GeSb2Zr6 (P-62c) by AM05 => calculated energy gap 0.00 eV